TaVN (P3m1, #156), Bi dopant on a Ta site, on 1 of 9 sublattice sites | DFT (r2SCAN) | a: 2.982 Å | unit-cell edge length c: 4.793 Å | average distance from the impurity site to the 3 nearest atoms: 2.649 Å | ΔV/V (per-atom volumes): 2.741 %
Sc<sub>5</sub>SiSe<sub>4</sub> (I4/m, #87) | DFT (r2SCAN) | a: 8.668 Å | unit-cell edge length c: 5.451 Å | D<sub>calc</sub>: 4.612 g/cm^3 | mean nearest-neighbour distance: 2.667 Å | average distance from Se to its 6 nearest neighbors: 2.761 Å
TaNbC (P3m1), V substituting for Nb, 11.1% V | DFT (r2SCAN) | a: 3.110 Å | unit-cell edge length c: 4.944 Å | average distance from the impurity site to the 3 nearest atoms: 2.112 Å | ΔV/V (per-atom volumes): -1.211 %
MgScGaS<sub>4</sub> (Imma, #74) | hybrid DFT (HSE06) | a: 7.335 Å | length of lattice vector b: 7.370 Å | unit-cell edge length c: 10.42 Å